* LiCaLaIr3 [R3m]: r2SCAN density 11.53 g/cm³, energy above competing phases 48 meV/atom, cohesive energy 5.34 eV/atom, states at Fermi level 0.73 per eV per atom
* CaBiBr2 [P-3m1]: rev-vdW-DF2 density 4.96 g/cm³, energy above competing phases 31 meV/atom